Simulation summary

| crystal | symmetry | case | theory | remark | result |
|---|---|---|---|---|---|
| zinc blende gallium phosphide | - | Zr(Ga) center, charge -1, spin 1, about Td symmetry, nucleus: Ga with 4 P at 2.36 Å, 6.69 Å from the atom with the most spin, mean of 12 alike | hybrid DFT (HSE06) | - | local spin population from Voronoi analysis 0.001 electrons |
| SiH2CH3 adsorbed on Si-terminated CoSi2(111) precovered with 5.4 CH3 per nm² | - | 1.12 nm² cell | rev-vdW-DF2 | the surface itself rearranges | minimum adsorbate–surface Si–Co distance 2.21 Å; shortest Si(adsorbate)–Si(surface) bond length 2.52 Å; minimum adsorbate–surface H–Si distance 1.68 Å; intra-adsorbate C–H bond length 1.10 Å; intra-adsorbate C–Si bond length 1.89 Å; maximum Si-H bond length within the adsorbate 1.75 Å |
| Al7 In1 N8 | Cm, No. 8 | K(i) center, an ordered alloy, with the pure elements as reservoirs | hybrid DFT (HSE06) | a lower state may be missing; not checked against measurements | formation energy with the Fermi level at midgap 7.53 eV; favored charge state for the Fermi level at the gap center 1 e; charge-state +1 formation energy (EF at the VB maximum) 5.26 eV |
| adsorbate-free Cu(100) surface | - | ordered monolayer of the amine C10H6F17N (R-NH2 → RNH2*, R = 1H,1H,2H,2H-perfluorodecyl), 2.25 molecules per nm², 1 per cell | rev-vdW-DF2 | this kind of calculation missed its lab check; such tilts were far too large | tilt angle of the tails relative to the surface normal 59 deg |
| Al2 As1 Sb1 | P-4m2, No. 115 | F(i) center, an ordered alloy, with the pure elements as reservoirs | hybrid DFT (HSE06) | a lower state may be missing; not checked against measurements | formation energy with the Fermi level at midgap -3.11 eV; favored charge state for the Fermi level at the gap center -1 e; charge-state +1 formation energy (EF at the VB maximum) -2.87 eV; charge-state -1 formation energy (EF at the VB maximum) -2.44 eV |
| reaction Al(N(CH3)2)(hfac)* → Al(hfac)* + N(CH3)2* on Al/Cu-terminated η2-CuAl(001) (axes b < c < a) | - | hfac: hexafluoroacetylacetonate | rev-vdW-DF2 | this method missed its lab check; the saddle has no imaginary mode on a rigid slab | reaction barrier measured from the adsorbed reactant 1.15 eV |
| Co(CO)3(NO)* dissociation to Co(CO)2(NO)* and CO* on Al–Co-terminated CoAl(110) with an adlayer of 14.3 Al atoms nm⁻² | - | 0.91 nm² cell | harmonic transition-state theory on r2SCAN+rVV10//rev-vdW-DF2 | the same calculation in rev-vdW-DF2 missed its lab check on clean surfaces' barriers; the surface itself rearranges; the layer rearranges into a lower form than its reference; an adsorbed state may be short-lived; only an estimate, as no saddle converged; the slab's lower magnetic state isn't used; may be too fast, as any rise to the separated fragments isn't counted | log10 of the forward rate constant in s⁻¹ at 200 °C 6.5; log10 of the forward rate constant in s⁻¹ at 300 °C 7.6; log10 of the forward rate constant in s⁻¹ at 400 °C 8.4 |
| bare β-Ga2O3(010) | - | Si atom (in Cl2Si; bonded to 2 Cl, and to 2 O of the surface) of reacted SiCl4 (split into Cl2Si (on O) and 2 × Cl (on Ga)), coverage 0.73 per nm² | r2SCAN ΔSCF on r2SCAN+rVV10 geometries | not checked against measurements; the surface is metastable, as it has a lower form; other products may be lower | ΔBE(Si 2p3/2) vs. gas-phase SiCl4 (reference Si bonded to 4 Cl) -1.48 eV; Si 2p3/2 XPS shift due to initial-state effects, relative to Si with 4 bonded Cl neighbors in SiCl4 vapor -0.57 eV; final-state contribution to the Si 2p3/2 core-level shift relative to Si bonded to 4 Cl in gas-phase SiCl4 -0.91 eV |
| Ti(N(CH3)2)2Cl2 adsorbed on Al-terminated γ-TiAl(110) precovered with 3.7 CH3CH(CH2)CH3 per nm² | - | 1.37 nm² cell | rev-vdW-DF2 | the surface itself rearranges; may include a further rebuilding of the surface | sum of net atomic Bader charges over the adsorbate 0.00 e; Δφ on adsorption -0.07 eV; highest adsorbate normal-mode frequency (harmonic approximation) 3035 cm^-1 |
| HF(ads) → F(ads) + H(ads) on Ru(0001) with 11.8 F atoms per nm² preadsorbed | - | 1.02 nm² cell | harmonic transition-state theory on rev-vdW-DF2 | this method missed its lab check on clean surfaces' barriers | log10 of the reverse rate constant in s⁻¹ at 300 °C, per site at unit coverages 8.0; log10 γ (reaction probability per gas-phase collision with the surface, no blocking by the layer, 300 °C) -11.2 |
| a-Ga-Zn-O (cation ratio Ga:Zn = 5:1) | - | O atom (bonded to 2 Ga and 1 Zn; 3.16 Å from the defect) at interstitial H (charge -1; as H on metal; nearest metals Ga at 1.7 Å, Zn at 1.7 Å, Ga at 3.0 Å, Ga at 3.1 Å and Ga at 3.2 Å) | HSE06 on r2SCAN geometries | such values missed their lab check; a learned potential made the glass; usually not the lowest form at this charge; includes a lasting rearrangement of the glass | ¹⁷O quadrupolar coupling constant C_Q 6.42 MHz |
| shorted MIM capacitor with a wurtzite Al0.67Sc0.33N(0001) dielectric and Mo(110) electrodes | - | 8 cation planes thick, ordered alloy with zigzag chains of the rarer cation, bcc Mo strained to fit the film, single domain, with Ti in place of the metal of the electrode's first plane at its top interface, polarized toward the top interface | r2SCAN+rVV10 | not checked against measurements; an interface reacted | ΔΦB,n,top relative to the unmodified interface -0.57 eV |